Computed values

Crystal & Symmetry & System & Method & Remark & Result \\
\hline
monoclinic gallium sesquioxide & - & lithium substitutional on gallium ($\mathrm{Li_{Ga}}$), Ga site surrounded by 4 O atoms averaging 1.84 Å away, m$_{tot}$(q = 0) = 2 μB, m$_{tot}$(q = -1) = 1 μB & HISS & such values missed their lab check & vertical emission energy for radiative capture of an electron by the defect in charge state 0 1.94 eV; vertical defect-to-conduction-band transition energy, initial charge -1 4.78 eV \\
H-terminated Si(100)-(2×1) with one H per dimer atom & - & reaction Si-H* + Sn(NMe2)4 → Si-Sn(NMe2)3* + HNMe2 (ligand exchange on a hydrogen-ended surface), 1.18 nm² surface cell & rev-vdW-DF2//r2SCAN+rVV10 & not checked against measurements & binding energy before reaction (negative if bound) -0.60 eV; net reaction energy including product desorption, from separated reactants to separated products -0.88 eV; energy of reaction from isolated reactants to isolated products, at the best site identified -1.15 eV; ΔE$_{rxn}$ from the separated reactants to the adsorbed products, prior to desorption -1.24 eV; energy required to desorb the gaseous product 0.36 eV \\
F on O's site in amorphous InGaZnO4 (cooled at 270 K/ps) & - & at an O site originally bonded to Zn at 1.89 Å, Zn at 1.95 Å, Zn at 2.10 Å, In at 2.17 Å & r2SCAN & a learned potential made the glass; not checked against measurements; one site in one model & V_O filling energy per ½F$_{2}$ (charge 0 vacant, +1 occupied, ε$_{F}$ at the CBM, negative if energy is released) -4.22 eV; V_O filling energy per ½F$_{2}$ (charge +2 vacant, +1 occupied, ε$_{F}$ at the CBM, negative if energy is released) -4.43 eV \\
Cu & Fm-3m & step along [010] on the (100) surface, unreconstructed, one layer high, from the vicinal (401) surface with terraces 7.1 Å wide & RPBE on rescaled PBEsol geometries & the same calculation in r2SCAN+rVV10 missed its lab check & step formation energy E$_{step}$ per unit cell along the step 234 meV; step formation energy β per unit length 63.7 meV/Å \\